Simulation summary

| Compound | Space group | Method | Partial DOS of Ag 4d states at E_F per eV and Ag atom | Partial DOS of Ga 4s states at E_F per eV and Ga atom | Partial DOS of Ga 4p states at E_F per eV and Ga atom |
|---|---|---|---|---|---|
| Ag5Ga2 | C2/c, No. 15 | r²SCAN | 0.051 | 0.092 | 0.43 |